{"compound": "wurtzite GaN", "space_group": "P6₃mc, hexagonal", "system": "gold in an interstitial position, charge +2, spin 1/2, about Cs symmetry, nucleus: Ga with 4 N at 1.89 to 1.93 Å, 1.89 Å from the atom with the most spin, mean of 2 alike", "method": "r²SCAN on HSE06 geometries", "remark": "the isotropic part lacks core polarization; in a test radical the isotropic part was over 25% off the all-electron value", "isotropic ⁶⁹Ga hyperfine coupling a [MHz]": -78.4, "axial ⁶⁹Ga hyperfine coupling b (A∥ = a + 2b) [MHz]": 1.27}